Computed values

BaSi₆N₈ (Imm2), conduction electrons by HSE06 with spin–orbit coupling => thermoelectric power (TEP) at 900 K with doping of 1e+18 per cubic centimetre -701 μV/K, thermoelectric power (TEP) at 900 K with doping of 1e+19 per cubic centimetre -503 μV/K, thermoelectric power (TEP) at 900 K with doping of 1e+20 per cubic centimetre -306 μV/K, thermoelectric power (TEP) at 900 K with doping of 1e+21 per cubic centimetre -120 μV/K
ScIr₂In (P4/mmm) by r2SCAN => phonon cutoff energy 37 meV
lithium copper vanadate (Imma) by r2SCAN => V a-axis RMS displacement at 298 K 0.060 Å, √⟨u_b²⟩ of V at 298 K 0.071 Å, root mean square atomic displacement (V, ∥ c, 298 K) 0.077 Å, O a-axis RMS displacement at 298 K 0.081 Å, √⟨u_b²⟩ of O at 298 K 0.081 Å, root mean square atomic displacement (O, ∥ c, 298 K) 0.097 Å
AlGeSe (R3̄m), conduction electrons by r2SCAN with spin–orbit coupling (remark: The undoped crystal's own electrons and holes change the coefficient by 10 μV/K or more up to 10¹⁸ per cm³ at 900 K, and the second set's often at heavier doping and lower temperature too. Those values hang on the gap, and on giving electrons and holes the same relaxation time. r2SCAN usually makes a gap too narrow. HSE06 gives these bands a gap of 1.27 eV) => maximum PF/τ at 300 K 14 ×10¹⁰ W/(m K² s), maximum PF/τ at 600 K 39 ×10¹⁰ W/(m K² s), maximum PF/τ at 900 K 72 ×10¹⁰ W/(m K² s)